Q: What does r²SCAN give for Mg1 N1 Sc2 [Cmcm]?
A: The unscreened intraband plasma energy is 3.04 eV, the lowest bare plasma energy over all polarisations is 1.52 eV, the lowest bulk plasmon energy is 12.55 eV, the plasmonic quality factor −ε_1/ε_2 at 633 nm is 0.18, the solar absorptance of an opaque sample is 47 % and the T_lum (film thickness 10 nm) is 36 %.

Task: estimate the r²SCAN result for LaFeCoC2 [I-4m2].
Answer: unscreened intraband plasma energy 3.82 eV, lowest bare plasma energy over all polarisations 3.70 eV, lowest bulk plasmon energy 12.24 eV, solar absorptance of an opaque sample 46 %, T_lum (film thickness 10 nm) 24 % and width of the energy range where the principal components of Re ε differ in sign 0.00 eV

Task: estimate the r²SCAN result for Au1 Ho1 In1 [P-62m].
Answer: unscreened intraband plasma energy 3.47 eV, lowest bare plasma energy over all polarisations 1.75 eV, lowest bulk plasmon energy 12.66 eV, solar absorptance of an opaque sample 42 %, T_lum (film thickness 10 nm) 23 % and width of the energy range where the principal components of Re ε differ in sign 0.31 eV

Q: What does r²SCAN give for Ni2 Y3 Zn1 [P4/mmm]?
A: The unscreened intraband plasma energy is 4.44 eV, the lowest bare plasma energy over all polarisations is 3.10 eV, the lowest bulk plasmon energy is 12.77 eV, the plasmonic quality factor −ε_1/ε_2 at 633 nm is 0.16, the solar absorptance of an opaque sample is 42 % and the T_lum (film thickness 10 nm) is 41 %.

Q: What does r²SCAN give for Pt12 Sn1 Y3 [P4/mmm]?
A: The unscreened intraband plasma energy is 3.51 eV, the lowest bare plasma energy over all polarisations is 2.85 eV, the lowest bulk plasmon energy is 12.91 eV, the solar absorptance of an opaque sample is 43 %, the T_lum (film thickness 10 nm) is 14 % and the width of the energy range where the principal components of Re ε differ in sign is 0.00 eV.

Task: estimate the r²SCAN result for Al1 Hf2 Mo1 [P4/mmm].
Answer: unscreened intraband plasma energy 4.45 eV, lowest bare plasma energy over all polarisations 3.92 eV, lowest bulk plasmon energy 17.55 eV, solar absorptance of an opaque sample 46 %, T_lum (film thickness 10 nm) 21 % and width of the energy range where the principal components of Re ε differ in sign 0.00 eV

Task: estimate the r²SCAN result for NdAuSn [P63/mmc].
Answer: unscreened intraband plasma energy 2.49 eV, lowest bare plasma energy over all polarisations 1.66 eV, lowest bulk plasmon energy 12.19 eV, plasmonic quality factor −ε_1/ε_2 at 633 nm 0.20, solar absorptance of an opaque sample 47 % and T_lum (film thickness 10 nm) 33 %

Q: What does r²SCAN give for Na1 Se2 Ti1 [R-3m]?
A: The unscreened intraband plasma energy is 1.43 eV, the lowest bare plasma energy over all polarisations is 0.05 eV, the lowest bulk plasmon energy is 1.20 eV, the width of the transparency window above the plasmon is 0.82 eV, the solar absorptance of an opaque sample is 72 % and the T_lum (film thickness 10 nm) is 67 %.

Q: What does r²SCAN give for Cu1 Pd1 Pt2 [P4/mmm]?
A: The unscreened intraband plasma energy is 6.89 eV, the lowest bare plasma energy over all polarisations is 6.11 eV, the lowest bulk plasmon energy is 21.58 eV, the plasmonic quality factor −ε_1/ε_2 at 633 nm is 0.87, the solar absorptance of an opaque sample is 25 % and the T_lum (film thickness 10 nm) is 21 %.

Q: What does r²SCAN+rVV10 give for Au2 Ba1 Bi2 [I4/mmm]?
A: The unscreened intraband plasma energy is 5.52 eV, the lowest bare plasma energy over all polarisations is 1.98 eV, the lowest bulk plasmon energy is 11.12 eV, the plasmonic quality factor −ε_1/ε_2 at 633 nm is 0.00, the solar absorptance of an opaque sample is 42 % and the T_lum (film thickness 10 nm) is 36 %.

Task: estimate the r²SCAN result for Cu2 La3 Zn7 [R-3m].
Answer: unscreened intraband plasma energy 3.77 eV, lowest bare plasma energy over all polarisations 3.69 eV, lowest bulk plasmon energy 12.06 eV, plasmonic quality factor −ε_1/ε_2 at 633 nm 0.39, solar absorptance of an opaque sample 32 % and T_lum (film thickness 10 nm) 21 %

Q: What does r²SCAN give for Al2 Hf1 Nb1 [P4/mmm]?
A: The unscreened intraband plasma energy is 5.65 eV, the lowest bare plasma energy over all polarisations is 5.56 eV, the lowest bulk plasmon energy is 17.29 eV, the plasmonic quality factor −ε_1/ε_2 at 633 nm is 0.35, the solar absorptance of an opaque sample is 40 % and the T_lum (film thickness 10 nm) is 32 %.

Task: estimate the r²SCAN result for Al2 Ca3 [C2/c].
Answer: unscreened intraband plasma energy 2.75 eV, lowest bare plasma energy over all polarisations 2.51 eV, lowest bulk plasmon energy 11.15 eV, plasmonic quality factor −ε_1/ε_2 at 633 nm 0.69, solar absorptance of an opaque sample 39 % and T_lum (film thickness 10 nm) 37 %

Task: estimate the r²SCAN result for Al12 Ca1 Pd6 [R-3m].
Answer: unscreened intraband plasma energy 2.32 eV, lowest bare plasma energy over all polarisations 2.26 eV, lowest bulk plasmon energy 16.44 eV, solar absorptance of an opaque sample 40 %, T_lum (film thickness 10 nm) 14 % and width of the energy range where the principal components of Re ε differ in sign 0.00 eV

Task: estimate the r²SCAN result for Au1 Mg1 Rh1 Zn1 [F-43m].
Answer: unscreened intraband plasma energy 6.43 eV, lowest bulk plasmon energy 15.07 eV, plasmonic quality factor −ε_1/ε_2 at 633 nm 0.55, solar absorptance of an opaque sample 36 %, T_lum (film thickness 10 nm) 41 % and average imaginary part of the interband relative permittivity (800–2500 nm) 16

Task: estimate the r²SCAN result for Ba2MgGa3Al4 [P-4m2].
Answer: unscreened intraband plasma energy 3.27 eV, lowest bare plasma energy over all polarisations 1.49 eV, lowest bulk plasmon energy 11.84 eV, solar absorptance of an opaque sample 41 %, T_lum (film thickness 10 nm) 16 % and width of the energy range where the principal components of Re ε differ in sign 0.00 eV